First-principles data

| Crystal | Symmetry | Case | Method | Result |
|---|---|---|---|---|
| Ti4Ni2O | Fd-3m | - | DFT (r2SCAN) | formation energy -1.16 eV per atom |
| monoclinic Cs₂Sr₄BiSbO₁₀ | C2/m | - | hybrid DFT (HSE06) | calculated band-gap energy 3.17 eV |
| HgCd3S2Se2 | Cm | - | DFT (r2SCAN) | atomic volume 27.3 Å3/atom |
| hexagonal SrNi₃Ge₂(101̄0) surface | P6₃/mmc | film 10.4 angstroms in thickness | DFT (PBEsol) | E_surf 1.74 J/m^2 |
| orthorhombic Ta₅Ru₆Cu(001) surface | Immm | film 19.7 angstroms in thickness | DFT (r2SCAN) | work function Φ 4.87 eV |
| rhombohedral Mn₂TiCrTe₆ | R3 | Sn_Mn center (next to 6 Te and 1 Ti), substituted fraction x = 1/8 | DFT-LDA | DOS within ~0.4 eV of E_F 0.620 states/eV per atom; spin polarization ratio near the Fermi energy 2.39 %; total spin magnetic moment of the cell 6.485 μB; maximum spin magnetic moment on a single atom 3.842 μB |
| triclinic Li₃Hg₂In₃Se₆S₂ | P1 | - | DFT (PBEsol) | calculated band-gap energy 0.96 eV |
| W2VMoS2Te5Se | P1 | - | r2SCAN+D3(BJ) | atomic volume 23.2 Å3/atom |